GaSbAs$_2$ (#160) was studied in GGA-PBE, where its volume equals 28.3 Å³/atom.

Within PET-OMAD-S (machine-learned potential), the silver copper chloride AgCuCl$_2$ (#160) (under 3 GPa) (remark: without LO-TO splitting) is found to have a highest zone-center phonon of 312 cm-1.

RbSnF3 (Pm-3m) (on the lattice of CsSnF3) was studied in SevenNet-l3i5 (machine-learned potential) (remark: without LO-TO splitting), where its highest zone-center phonon equals 128 cm-1.

Within HSE06@PBE, the indium gallium tungsten oxide In$_3$Ga$_3$WO$_{12}$ (#146) (-1% isotropic strain within the (0001) plane) is found to have a calculated smallest direct gap of 3.652 eV.